{"compound": "unimolecular decomposition of isolated PbOCl2⁺ to Cl and a rearranged PbOCl⁺ ion", "method": "ωB97M-V//ωB97X-D3(BJ)", "remark": "not checked against measurements", "E_diss at 0 K [eV]": 0.06}
{"compound": "gas-phase elimination of atomic hydrogen from CHF2CHF⁺ yielding CHF2CF⁺", "system": "parent molecule: 1,2,2-trifluoroethyl radical", "method": "ωB97M-V//ωB97X-D3(BJ)", "remark": "not checked against measurements", "E_diss at 0 K [eV]": 4.84}
{"compound": "FeF2(CO)2⁺ → FeF2(CO)⁺ + CO (gas phase)", "method": "ωB97M-V//ωB97X-D3(BJ)", "remark": "not checked against measurements; a ground state's spin is unsure", "E_diss at 0 K [eV]": 1.16}
{"compound": "unimolecular gas-phase decomposition of the rearranged ScHCl2 monocation to ScCl2 + H⁺", "method": "ωB97M-V//ωB97X-D3(BJ)", "remark": "not checked against measurements; unsure, as CCSD(T) disagrees", "E_diss at 0 K [eV]": 7.30}
{"compound": "gas-phase dissociation TiCp2Me2⁻ → TiCp2Me + CH3⁻", "method": "ωB97M-V//ωB97X-D3(BJ)", "remark": "not checked against measurements", "E_diss at 0 K [eV]": 2.46}
{"compound": "the gas-phase dissociation Ir(allyl)⁺ → Ir⁺ + allyl", "method": "ωB97M-V//ωB97X-D3(BJ)", "remark": "not checked against measurements; includes a large, rough spin-orbit shift; a ground state's spin is unsure", "E_diss at 0 K [eV]": 4.92}
{"compound": "gas-phase elimination of atomic chlorine from B2Cl4⁺ yielding BCl2BCl⁺", "system": "parent molecule: diboron tetrachloride", "method": "ωB97M-V//ωB97X-D3(BJ)", "remark": "not checked against measurements", "E_diss at 0 K [eV]": 2.33}
{"compound": "gas-phase elimination of the OH⁻ anion from Cu(OH)2⁻ to leave Cu(OH)", "method": "ωB97M-V//ωB97X-D3(BJ)", "remark": "not checked against measurements; the double hybrid and the other functionals disagree", "E_diss at 0 K [eV]": 3.76}